crystal & space group & case & method & result \\
\hline
Sc3BC3 & P4/mmm & - & HSE06 & electronic density of states near the Fermi level (within about 0.4 eV) 0.164 states/eV per atom \\
IrAgCu2Al4 & P3m1 & neutral Al-on-Ir antisite, 32-atom cell & HSE06 & electronic density of states near the Fermi level (within about 0.4 eV) 0.216 states/eV per atom \\
MgLa2YO & P4/mmm & neutral Y-on-La antisite, 30-atom cell & GGA-PBEsol & electronic density of states near the Fermi level (within about 0.4 eV) 0.821 states/eV per atom \\
FeCo$_{2}$ & P4/mmm & neutral Co vacancy defect (next to 8 Fe), periodic cell with 24 atoms & SOGGA & electronic density of states near the Fermi level (within about 0.4 eV) 1.081 states/eV per atom; spin polarization near the Fermi level -71.12 %; total spin magnetic moment of the cell 48.08 Bohr magnetons; largest atomic spin magnetic moment 2.762 Bohr magnetons \\
Mg$_{5}$Pt$_{20}$Zn$_{13}$Sn$_{2}$ & P1 & two solute atoms far from each other & HSE06 & electronic density of states near the Fermi level (within about 0.4 eV) 0.184 states/eV per atom \\
Ti$_{8}$Sn & I4/mmm & - & AM05 & electronic density of states near the Fermi level (within about 0.4 eV) 1.338 states/eV per atom \\
Sc3PdNi2 & P4/mmm & - & r2SCAN-L & electronic density of states near the Fermi level (within about 0.4 eV) 0.681 states/eV per atom \\
Ag$_{2}$Pt$_{2}$AlGa & Pm & - & WC & electronic density of states near the Fermi level (within about 0.4 eV) 0.261 states/eV per atom \\
W$_{4}$Ni$_{3}$ & P1 & Ti substituting for W (site 2 of 4), 1 of 16 replaced & GGA-PBEsol & electronic density of states near the Fermi level (within about 0.4 eV) 0.928 states/eV per atom \\
Y$_{2}$Ga$_{6}$As$_{7}$N & Amm2 & - & r²SCAN & electronic density of states near the Fermi level (within about 0.4 eV) 0.139 states/eV per atom \\
Mg$_{3}$Cu$_{2}$Zn$_{2}$P$_{4}$ & P$\bar{3}$m1 & C substituting for P (3-fold site), 1 of 12 replaced & SOGGA & electronic density of states near the Fermi level (within about 0.4 eV) 0.103 states/eV per atom \\
A15 Mo$_{3}$Ge & Pm$\bar{3}$n & W substituting for Mo, 16.7% W-doped & LDA & electronic density of states near the Fermi level (within about 0.4 eV) 0.485 states/eV per atom \\